PBEsol+DMFT run on Co₂Ni₃Pd₃ (No. 10), uniaxial strain ∥ [010]: -1% finished: largest lasting moment of a d shell in the paramagnet = 1.544 μB, largest instantaneous moment of a d shell = 1.877 μB, mass enhancement of the quasiparticles = 3.392
PBEsol+DMFT run on Mg₄RuZn₃ (No. 123) finished: largest lasting moment of a d shell in the paramagnet = 0.116 μB, largest instantaneous moment of a d shell = 1.282 μB, mass enhancement of the quasiparticles = 1.119
PBEsol+DMFT run on Ag₂Co₂CuNi (No. 12) finished: largest lasting moment of a d shell in the paramagnet = 1.353 μB, largest instantaneous moment of a d shell = 1.761 μB, mass enhancement of the quasiparticles = 3.622
PBEsol+DMFT run on InO₄Ru (No. 14) finished: largest lasting moment of a d shell in the paramagnet = 2.279 μB, largest instantaneous moment of a d shell = 2.622 μB
PBEsol+DMFT run on Ti3VS3Se5 (P3m1) finished: largest lasting moment of a d shell in the paramagnet = 0.634 μB, largest instantaneous moment of a d shell = 1.865 μB, mass enhancement of the quasiparticles = 1.575
PBEsol+DMFT run on Fe₃V (No. 221) finished: largest lasting moment of a d shell in the paramagnet = 0.645 μB, largest instantaneous moment of a d shell = 1.885 μB, mass enhancement of the quasiparticles = 1.875
PBEsol+DMFT run on Mo₂S₄V (No. 12) finished: largest lasting moment of a d shell in the paramagnet = 2.565 μB, largest instantaneous moment of a d shell = 2.840 μB
PBEsol+DMFT run on WMo2O8 (P-3m1), +3% biaxial strain in the (001) plane, other dimensions held finished: largest lasting moment of a d shell in the paramagnet = 0.124 μB, largest instantaneous moment of a d shell = 1.594 μB, mass enhancement of the quasiparticles = 1.071
PBEsol+DMFT run on CoTa₇ (No. 200) finished: largest lasting moment of a d shell in the paramagnet = 0.188 μB, largest instantaneous moment of a d shell = 1.551 μB, mass enhancement of the quasiparticles = 1.061
PBEsol+DMFT run on Fe2Pt2Ni3 (Cmmm) finished: largest lasting moment of a d shell in the paramagnet = 2.382 μB, largest instantaneous moment of a d shell = 2.685 μB
PBEsol+DMFT run on Ti3MnPt12 (Im-3m), on the lattice of MnCr3Pt12 finished: largest lasting moment of a d shell in the paramagnet = 4.120 μB, largest instantaneous moment of a d shell = 4.197 μB
PBEsol+DMFT run on full-Heusler Co₂GaMn, under biaxial strain of +2.4% in the (001) plane finished: largest lasting moment of a d shell in the paramagnet = 3.243 μB, largest instantaneous moment of a d shell = 3.466 μB
PBEsol+DMFT run on double perovskite CoFeLa₂O₆ (No. 148) finished: largest lasting moment of a d shell in the paramagnet = 4.493 μB, largest instantaneous moment of a d shell = 4.553 μB
PBEsol+DMFT run on AlTaTi₂ (No. 123) finished: largest lasting moment of a d shell in the paramagnet = 0.140 μB, largest instantaneous moment of a d shell = 1.639 μB, mass enhancement of the quasiparticles = 1.120
PBEsol+DMFT run on Fe5B2Si (I4/mcm), +1.6% uniaxial strain along [100] finished: largest lasting moment of a d shell in the paramagnet = 1.197 μB, largest instantaneous moment of a d shell = 2.051 μB, mass enhancement of the quasiparticles = 2.619
PBEsol+DMFT run on TiIrCoCu (Pmmm) finished: largest lasting moment of a d shell in the paramagnet = 0.498 μB, largest instantaneous moment of a d shell = 1.589 μB, mass enhancement of the quasiparticles = 1.561